Calculations on pristine hexagonal-phase La2O3(0001) slab after HCl adsorption at 3.3 per nm² (1.20 nm² surface cell) with r²SCAN+rVV10 (remark: a rebuilt layer, which a real surface needn't reach; from a provisional projection) yield an ICOHP_avg,before of retained O–La back bonds for surface O that ends up bonded to 1 added H of -3.63 eV and a mean ICOHP per intact O–La back bond in the modified surface, surface O carrying 1 added H of -2.48 eV.